{"formula": "gas-phase electron-impact dissociative ionization GeH₂(OH) + e⁻ → GeH₂⁺ (weakly bound complex) + OH + 2e⁻", "xc": "PBE0-D3(BJ)//ωB97X-D3(BJ)", "remark": "not checked against measurements", "thermochemical reaction threshold ΔE(0 K) [eV]": 11.96}
{"formula": "gas-phase reaction SiMe3(OH) → SiMe2(OH) + Me", "xc": "ωB97M-V//PBE0-D3(BJ)", "BDE_298 [kJ/mol]": 398.7, "Gibbs free energy change of the reaction at 298 K and 1 bar [kJ/mol]": 349, "Gibbs free energy change of the reaction at 500 K and 1 bar [kJ/mol]": 315, "Gibbs free energy change of the reaction at 700 K and 1 bar [kJ/mol]": 281}
{"formula": "a-InGaZnO (In:Ga:Zn = 4:2:3)", "case": "O atom (bonded to 1 Ga and 2 Zn; 2.40 Å from the defect) at interstitial H (charge -1; as a hydroxyl; nearest metals Zn at 2.4 Å, Zn at 2.4 Å, Ga at 2.5 Å, Zn at 2.6 Å and Ga at 2.8 Å)", "xc": "r2SCAN", "remark": "not checked against measurements; a learned potential made the glass; it may ionize in a larger cell; metals trap two of the electrons, and in HSE06 such forms are almost never as stable as charge +1; without the cell's charged background, about 0.2 eV higher per unit of positive charge; with the core hole its sign may differ", "initial-state O 1s binding energy relative to the average for oxygen in the defect-free film [eV]": -0.50, "O 1s binding energy shift without final-state effects, relative to the same atom in the absence of the defect [eV]": -0.57}
{"formula": "clean (110) surface of molybdenum", "case": "reaction MoCl5 → MoCl4* + Cl* at a full inhibitor layer of trimethylamine (bound by NMe3 → C3H8N* + ½ H2; 3.3 per nm²), less one molecule per cell,, 1.54 nm² cell", "xc": "rev-vdW-DF2//r²SCAN+rVV10", "remark": "not checked against measurements; from a constrained structure, not a true saddle; other bonds change too", "transition-state energy relative to the separated reactants [eV]": -4.94, "activation energy Ea referenced to the adsorbed state [eV]": 0.35}